Formula & Symmetry & System & Theory & Shortest Ar-Mo distance [Å] & Shortest Ar-N distance [Å] & Distance of Ar from the nearest ideal N site (a vacated one) [Å] \\
\hline
MoN & Pnma & argon trapped by the nitrogen vacancy, Ar coordinated by 6 Mo and 8 N & r²SCAN & 2.37 & 2.79 & 0.14 \\